transition-state theory on HSE06-D3(BJ)//r2SCAN+rVV10 predicts that the reaction O-SiH3* + AcOH → O-SiH2(OAc)* + H2 (co-reactant's ligand exchange; following O-H* + SiH3(NiPr2) → O-SiH3* + HNiPr2; the grafted Si is bonded to one O of the surface) on α-cristobalite SiO2(101) with a single-silanol surface concentration of 4.9 × 10¹⁴ cm⁻² (lateral cell size 1.63 nm²) (remark: r2SCAN+rVV10 missed its lab check on barriers) has a log10 k for the surface reaction of the adsorbed reactant (k in s⁻¹, 300 °C) of 1.6 and a log10 k for the surface reaction of the adsorbed reactant (k in s⁻¹, 400 °C) of 3.0.